DFT results

- a-Ba0.5Zn0.5O0.73N0.18/GaN: DFT (r2SCAN) (remark: a learned potential made the glass) dielectric film density 5.147 g/cm³, optical permittivity of the dielectric 3.991
- hexagonal MoS2(0001) covered by hexagonal CaP(10-10): r²SCAN+rVV10 interfacial work of separation 0.74 J m-2, shortest nearest-neighbor distance across the interface 2.85 angstrom, interfacial dipole energy -1.80 eV
- tetragonal ZnF2(100) covered by cubic GeTe(100): r²SCAN+rVV10 interfacial work of separation 0.25 J m-2, shortest nearest-neighbor distance across the interface 2.97 angstrom, interfacial dipole energy -0.34 eV
- cubic SrPo(100) covered by cubic ErSb(100): r²SCAN+rVV10 (remark: this method failed a lab check: work of separation) interfacial work of separation 0.45 J m-2